First-principles data

With HSE06, we obtain for an O vacancy with added 2 F near the interface of SiO2 on Si0.75Ge0.25(001) strained to Si (at a depth of 5.6 Å in amorphous SiO2 from interface 1) (remark: one site in one model; its depth differs with its charge; not checked against measurements) a binding energy (positive if bound) relative to 2 separate atoms of interstitial F 5.3 Å into the amorphous SiO2 (Fermi level at the VBM of Si0.75Ge0.25) of 5.61 eV, a binding energy (positive if bound) relative to 2 separate atoms of interstitial F 5.3 Å into the amorphous SiO2 (Fermi level at mid-gap of Si0.75Ge0.25) of 4.70 eV and a binding energy (positive if bound) relative to 2 separate atoms of interstitial F 5.3 Å into the amorphous SiO2 (Fermi level at the CBM of Si0.75Ge0.25) of 3.78 eV.